First-principles data

When TiTa2C3 (P63/mmc) is calculated with DFT-r2SCAN, the average volume per atom is 11.0 Å^3/atom.
We ran DFT-HSE06 on rock-salt silver monochloride and found that its enthalpy of formation is -0.60 eV per atom. In the lab, it shows a formation enthalpy of -127.07 kJ/mol (cerargyrite, 298 K).
We ran r2SCAN+rVV10 on hexagonal lithium bismuth iodide (Li5BiI2) (No. 194) and found that its average volume per atom is 26.8 Å^3/atom.
We ran DFT-r2SCAN on cubic Co-Zr-Pb compound Co2ZrPb (No. 225) and found that its average volume per atom is 16.0 Å^3/atom.